At the GW (G0W0 from r2SCAN) level, cubic Rb2ZrBr6 (space group Fm-3m) shows a theoretical band-gap energy of 5.13 eV. At the r2SCAN+SOC level, rhombohedral Sr3CaMgIn3 (space group R3m) shows a theoretical band-gap energy of 0.00 eV. At the DFT-HSE06 level, a (101)-oriented surface of tetragonal Ca4Mg (space group I4/m) (11.1 Å film) shows a theoretical band-gap energy of 0.00 eV. According to HSE12s, Mg3BN3 (space group P4/mmm) has a theoretical band-gap energy of 1.36 eV. According to rev-vdW-DF2, a sheet of Sn2PtS6 (space group C2/m) (1 layer) has a theoretical band-gap energy of 1.42 eV. At the DFT (LDA) level, trigonal KGeVCl6 (space group P312) (remark: doubtful: the gap is so narrow that the bands may be crossed or inverted) shows a theoretical band-gap energy of 0.10 eV. At the DFT-HSE06 level, CsRbCuAuCl6 (space group I-4m2) shows a theoretical band-gap energy of 1.36 eV. According to r2SCANh, BaMg2Ti2O7 (space group Cmm2) has a theoretical band-gap energy of 2.15 eV.